{"compound": "BaSrCuSi (barium strontium copper silicide)", "space_group": "R3m", "method": "r²SCAN+rVV10", "formation energy [eV per atom]": -0.3}
{"compound": "Al17O21N3", "space_group": "P1", "method": "r2SCAN", "formation energy [eV per atom]": -3.0}
{"compound": "SrIrO4", "space_group": "C2/c", "method": "r2SCAN", "formation energy [eV per atom]": -1.6}
{"compound": "(Sb₀.₆₂₅Rh₀.₃₇₅)₂Se₃", "space_group": "P1", "system": "substitutionally disordered alloy", "method": "r²SCAN+rVV10", "remark": "The cell didn't keep the structure that is given, since its atoms moved up to 1.3 Å from their sites, so its values are those of a distorted form", "formation energy [eV per atom]": -0.3}
{"compound": "Al₀.₈₇₅Mo₀.₁₂₅P", "space_group": "F4̄3m", "system": "substitutionally disordered alloy", "method": "r2SCAN", "formation energy [eV per atom]": -0.6}
{"compound": "F2 I2 O6 Sn1", "space_group": "P2₁", "method": "r²SCAN+rVV10", "formation energy [eV per atom]": -1.1}
{"compound": "Ti₀.₆₃₃Zr₀.₃₆₇S₃", "space_group": "P2₁/m", "system": "substitutionally disordered alloy", "method": "r²SCAN+rVV10", "formation energy [eV per atom]": -1.3}
{"compound": "RbTmZnBr₆ (rubidium thulium zinc bromide)", "space_group": "P312", "method": "r²SCAN+rVV10", "formation energy [eV per atom]": -1.7}
{"compound": "V₀.₅Nb₀.₅B₂", "space_group": "P6/mmm", "system": "substitutionally disordered alloy", "method": "r2SCAN", "formation energy [eV per atom]": -0.7}
{"compound": "MnIn2Se2S2", "space_group": "R3m", "method": "r²SCAN+rVV10", "formation energy [eV per atom]": -0.7}
{"compound": "Ca₀.₅Ce₀.₅Rh₂", "space_group": "Fd3̄m", "system": "substitutionally disordered alloy", "method": "r2SCAN", "formation energy [eV per atom]": -0.6}
{"compound": "PdTe₀.₇₅Sb₀.₂₅", "space_group": "P6₃/mmc", "system": "substitutionally disordered alloy", "method": "r2SCAN", "formation energy [eV per atom]": -0.4}